At the r²SCAN level, a neutral O vacancy in PbB2O4 (P21/c) (O-rich) shows an energy of formation of 5.85 eV.
At the r²SCAN level, a neutral N vacancy in Zr4Zn2N (Fd-3m) (N-rich) shows an energy of formation of 4.62 eV.
According to r²SCAN, a neutral O vacancy (V_O) in CoCr2O6 (P4_2/mnm, No. 136) (O-rich conditions) has an energy of formation of 2.38 eV.
According to r²SCAN, a neutral O vacancy in KNa11BiNb3O16 (P1) (O-rich) has an energy of formation of 2.10 eV.
According to r²SCAN, a neutral N vacancy (V_N) in ordered Hf0.25Ti0.75N (Cmmm, No. 65) (N-rich conditions) has an energy of formation of 3.03 eV.
According to r²SCAN, a neutral Ag vacancy in Na2Tl5Ag3Mg2Hg2S14 (P21) (Ag-rich) has an energy of formation of 1.50 eV.
According to r²SCAN, a neutral N vacancy in ZnHfN2 (P3m1) (N-rich) has an energy of formation of 3.48 eV.
According to r²SCAN, a neutral Bi vacancy (V_Bi) in Ba8Bi4ScGa3O24 (I4/mmm, No. 139) (Bi-rich conditions) has an energy of formation of 6.96 eV.
According to r²SCAN, a neutral O vacancy (V_O) in Ca2Sc3HfO8 (Pmn2_1, No. 31) (O-rich conditions) has an energy of formation of 6.03 eV.
At the r²SCAN level, a neutral La vacancy (V_La) in LaP3O9 (C222_1, No. 20) (La-rich conditions) shows an energy of formation of 17.02 eV.
According to r²SCAN, a neutral O vacancy (V_O) in CaB5O7F3 (Cmc2_1, No. 36) (O-rich conditions) has an energy of formation of 5.85 eV.
At the r²SCAN level, a neutral O vacancy (V_O) in Zr34Mo2O37 (Amm2, No. 38) (O-rich conditions) shows an energy of formation of 3.70 eV.
At the r2SCAN+U level, a neutral Ni vacancy (V_Ni) in NiAlO(AsO4) (P-1, No. 2) (Ni-rich conditions) shows an energy of formation of 4.98 eV.
According to r²SCAN, a neutral O vacancy (V_O) in SrAcMgAsO6 (P4_2/mmc, No. 131) (O-rich conditions) has an energy of formation of 4.65 eV.
According to r²SCAN, a neutral Ga vacancy (V_Ga) in Ac3Bi2Ga3O12 (Ia-3d, No. 230) (Ga-rich conditions) has an energy of formation of 5.71 eV.
According to r²SCAN, a neutral Zn vacancy (V_Zn) in Zn4Be3Si3O12 (P-43n, No. 218) (Zn-rich conditions) has an energy of formation of 3.79 eV.
According to r²SCAN, a neutral N vacancy (V_N) in Ti2W3N5 (Cm, No. 8) (N-rich conditions) has an energy of formation of -0.21 eV.
According to r²SCAN, a neutral O vacancy (V_O) in Sr4SnO6 (R-3c, No. 167) (O-rich conditions) has an energy of formation of 5.08 eV.
According to r2SCAN+rVV10, a neutral O vacancy (V_O) in Li3BiZn2O6 (P3_112, No. 151) (O-rich conditions) has an energy of formation of 2.22 eV.
At the r²SCAN level, a neutral O vacancy (V_O) in GaAs2O6 (P6_3, No. 173) (O-rich conditions) shows an energy of formation of 2.38 eV.
At the r2SCAN+rVV10 level, a neutral Mg vacancy (V_Mg) in Mg2CoN2 (Cmme, No. 67) (Mg-rich conditions) shows an energy of formation of 5.29 eV.
According to r²SCAN, a neutral N vacancy (V_N) in LuInZr2N2 (P6_3/mmc, No. 194) (N-rich conditions) has an energy of formation of 4.31 eV.
At the r²SCAN level, a neutral O vacancy (Vac_O) in Ba6V3SbO16 (R3m, No. 160) (O-rich conditions) shows an energy of formation of 1.98 eV.
At the r2SCAN+rVV10 level, a neutral In vacancy in AgInSe2 (R-3m) (In-rich) shows an energy of formation of 2.77 eV.